crystal	space group	case	theory	remark	result
intermetallic Ti2PtAl3	#65	-	EAM (force field)	doubtful: it relaxed to a cell whose proportions differ from the given one's by over 8%	G_VRH 29.89 GPa; Young's modulus (Voigt–Reuss–Hill average) 82.13 GPa; VRH Poisson's ratio 0.374; longitudinal wave velocity of the polycrystalline aggregate 4.873 km/s; vt (polycrystal) 2.188 km/s; elastic Debye temperature θD 288.8 K
Be3CdS4 (beryllium cadmium sulfide)	#215	-	PET-OMat-S (machine-learned potential)	-	G_VRH 39.49 GPa; Young's modulus (Voigt–Reuss–Hill average) 101.8 GPa; C11 120.7 GPa; C12 59.93 GPa; C44 47.08 GPa; VRH Poisson's ratio 0.288
intermetallic MoPt5Cu4	#123	-	PET-OMat-S (machine-learned potential)	-	G_VRH 71.01 GPa; Young's modulus (Voigt–Reuss–Hill average) 190.0 GPa; C11 321.2 GPa; C12 122.2 GPa; C13 166.0 GPa; C33 219.5 GPa
Cd3Mg3SSe5	P3m1	-	PET-OMat-S+D3(BJ) (machine-learned potential)	-	G_VRH 14.73 GPa; Young's modulus (Voigt–Reuss–Hill average) 40.25 GPa; C11 71.00 GPa; C12 43.84 GPa; C13 36.11 GPa; C33 77.65 GPa
Sn2TeS6	#162	-	rev-vdW-DF2	-	G_VRH 18.44 GPa; Young's modulus (Voigt–Reuss–Hill average) 46.47 GPa; C11 103.4 GPa; C12 34.10 GPa; C13 13.37 GPa
MgMn2C (magnesium manganese carbide)	#160	-	SevenNet-0 (machine-learned potential)	-	G_VRH 48.62 GPa; Young's modulus (Voigt–Reuss–Hill average) 133.5 GPa; C11 233.3 GPa; C12 137.5 GPa; C13 146.7 GPa; C33 253.2 GPa
ZnCoCr3AlSe8	#160	-	MACE-MPA-0 (machine-learned potential)	not the ground state	G_VRH 28.05 GPa; Young's modulus (Voigt–Reuss–Hill average) 73.89 GPa; C11 110.1 GPa; C12 51.22 GPa; C13 43.38 GPa; C33 109.3 GPa
SiGeO4	#82	-	rigid-ion Morse (force field)	doubtful	G_VRH 41.06 GPa; Young's modulus (Voigt–Reuss–Hill average) 110.9 GPa; C11 152.5 GPa; C12 108.9 GPa; C44 62.67 GPa; VRH Poisson's ratio 0.350
intermetallic In2Au2Sn3	#139	-	PET-OMat-S (machine-learned potential)	-	G_VRH 5.08 GPa; Young's modulus (Voigt–Reuss–Hill average) 14.74 GPa; VRH Poisson's ratio 0.450; longitudinal wave velocity of the polycrystalline aggregate 2.442 km/s; vt (polycrystal) 0.735 km/s; elastic Debye temperature θD 85.60 K
Ti4VC2N3	#160	-	PET-OMat-S (machine-learned potential)	-	G_VRH 170.1 GPa; Young's modulus (Voigt–Reuss–Hill average) 418.4 GPa; C11 477.7 GPa; C12 145.5 GPa; C13 152.6 GPa; C33 469.8 GPa
Ga4As3Bi	#215	-	WC	-	G_VRH 32.40 GPa; Young's modulus (Voigt–Reuss–Hill average) 81.84 GPa; C11 88.46 GPa; C12 42.05 GPa; C44 40.53 GPa; VRH Poisson's ratio 0.263
intermetallic HfZr6In	#38	-	PET-OMat-S (machine-learned potential)	-	G_VRH 34.70 GPa; Young's modulus (Voigt–Reuss–Hill average) 91.62 GPa; highest Γ-point phonon frequency of the simulation cell 170.2 1/cm; configurational energy (P4/mmm ordering taken as zero) 5.721 meV per atom; VRH Poisson's ratio 0.320; longitudinal wave velocity of the polycrystalline aggregate 4.149 km/s
Mg2Cd2TeSe3	#8	-	PET-OMAD-S (machine-learned potential)	-	G_VRH 12.68 GPa; Young's modulus (Voigt–Reuss–Hill average) 34.75 GPa; highest Γ-point phonon frequency of the simulation cell 285.7 1/cm; configurational energy (C2 ordering taken as zero) -0.379 meV per atom; VRH Poisson's ratio 0.370; longitudinal wave velocity of the polycrystalline aggregate 3.650 km/s
C7H4Br2O	#4	-	rVV10	-	G_VRH 4.56 GPa; Young's modulus (Voigt–Reuss–Hill average) 12.45 GPa; VRH Poisson's ratio 0.366
intermetallic Mo7Co6	#166	-	MACE-MPA-0 (machine-learned potential)	-	G_VRH 95.26 GPa; Young's modulus (Voigt–Reuss–Hill average) 250.7 GPa; C11 363.0 GPa; C12 157.5 GPa; C13 156.4 GPa; C33 376.0 GPa
SbVO4	Cmc21	-	PET-OMAD-S (machine-learned potential)	-	G_VRH 30.34 GPa; Young's modulus (Voigt–Reuss–Hill average) 74.46 GPa; VRH Poisson's ratio 0.227; longitudinal wave velocity of the polycrystalline aggregate 4.066 km/s; vt (polycrystal) 2.416 km/s; elastic Debye temperature θD 342.3 K
intermetallic Ti3Co3RhAl	#20	-	PET-OMat-S (machine-learned potential)	-	G_VRH 74.36 GPa; Young's modulus (Voigt–Reuss–Hill average) 192.5 GPa; VRH Poisson's ratio 0.294; longitudinal wave velocity of the polycrystalline aggregate 6.055 km/s; vt (polycrystal) 3.270 km/s; elastic Debye temperature θD 457.1 K
C24H14N2O2Te2	#14	-	rVV10	-	G_VRH 4.40 GPa; Young's modulus (Voigt–Reuss–Hill average) 11.99 GPa; VRH Poisson's ratio 0.363
nitrogen oxychloride	#62	-	LDA	-	G_VRH 8.74 GPa; Young's modulus (Voigt–Reuss–Hill average) 22.84 GPa; VRH Poisson's ratio 0.307
Li2Ga2S3Te	C2	-	MACE-MPA-0 (machine-learned potential)	-	G_VRH 18.83 GPa; Young's modulus (Voigt–Reuss–Hill average) 48.09 GPa; VRH Poisson's ratio 0.277; longitudinal wave velocity of the polycrystalline aggregate 4.216 km/s; vt (polycrystal) 2.342 km/s; elastic Debye temperature θD 273.9 K
TiNAt	#59	fixed HfNAt cell	rev-vdW-DF2	-	G_VRH 17.51 GPa; Young's modulus (Voigt–Reuss–Hill average) 39.73 GPa; VRH Poisson's ratio 0.135
Tl2MnGeTe4	#121	-	MACE-MPA-0 (machine-learned potential)	-	G_VRH 8.46 GPa; Young's modulus (Voigt–Reuss–Hill average) 22.31 GPa; VRH Poisson's ratio 0.319; longitudinal wave velocity of the polycrystalline aggregate 2.196 km/s; vt (polycrystal) 1.133 km/s; elastic Debye temperature θD 117.8 K
Zn2ScAl3O8 (zinc scandium aluminum oxide)	#8	-	MACE-MPA-0 (machine-learned potential)	-	G_VRH 73.10 GPa; Young's modulus (Voigt–Reuss–Hill average) 193.5 GPa; VRH Poisson's ratio 0.324; longitudinal wave velocity of the polycrystalline aggregate 8.059 km/s; vt (polycrystal) 4.116 km/s; elastic Debye temperature θD 625.5 K
intermetallic BaEu4Y4	#139	-	SevenNet-0 (machine-learned potential)	-	G_VRH 7.21 GPa; Young's modulus (Voigt–Reuss–Hill average) 19.44 GPa; C11 32.21 GPa; C12 11.85 GPa; C13 18.58 GPa; C33 30.23 GPa
intermetallic Sc4Au3Zn	#123	-	MACE-MPA-0 (machine-learned potential)	-	G_VRH 40.36 GPa; Young's modulus (Voigt–Reuss–Hill average) 103.5 GPa; C11 116.6 GPa; C12 60.52 GPa; C13 59.46 GPa; C33 119.2 GPa
Pd3IrTe6 (palladium iridium telluride)	#8	-	MACE-MPA-0 (machine-learned potential)	-	G_VRH 14.67 GPa; Young's modulus (Voigt–Reuss–Hill average) 39.40 GPa; VRH Poisson's ratio 0.343; longitudinal wave velocity of the polycrystalline aggregate 2.681 km/s; vt (polycrystal) 1.311 km/s; elastic Debye temperature θD 150.3 K
Ti4NbN5	I4/mmm	-	MACE-MPA-0 (machine-learned potential)	-	G_VRH 146.3 GPa; Young's modulus (Voigt–Reuss–Hill average) 368.9 GPa; C11 451.9 GPa; C12 229.5 GPa; C13 105.1 GPa; C33 525.6 GPa
intermetallic CoPd7	#139	-	PET-OMat-S (machine-learned potential)	-	G_VRH 53.10 GPa; Young's modulus (Voigt–Reuss–Hill average) 143.1 GPa; C11 194.5 GPa; C12 136.2 GPa; C13 138.1 GPa; C33 194.5 GPa
intermetallic Ag7Cd	#225	fixed Ag7In cell	SevenNet-0 (machine-learned potential)	-	G_VRH 14.69 GPa; Young's modulus (Voigt–Reuss–Hill average) 41.60 GPa; C11 95.49 GPa; C12 76.50 GPa; C44 19.67 GPa; VRH Poisson's ratio 0.416
RbInBiH	P3m1	on the lattice of RbGaBiH	SG4	-	G_VRH 13.83 GPa; Young's modulus (Voigt–Reuss–Hill average) 36.18 GPa; C11 72.99 GPa; C12 32.17 GPa; C13 21.40 GPa
Au2PBi	I-42d	-	PET-OMAD-S (machine-learned potential)	-	G_VRH 15.67 GPa; Young's modulus (Voigt–Reuss–Hill average) 44.19 GPa; C11 79.99 GPa; C12 69.18 GPa; C13 76.49 GPa; C33 201.2 GPa
La2YIn3Te6 (lanthanum yttrium indium telluride)	#12	-	GGA-PBEsol	-	G_VRH 19.13 GPa; Young's modulus (Voigt–Reuss–Hill average) 47.79 GPa; VRH Poisson's ratio 0.249; longitudinal wave velocity of the polycrystalline aggregate 3.090 km/s; vt (polycrystal) 1.787 km/s; elastic Debye temperature θD 182.1 K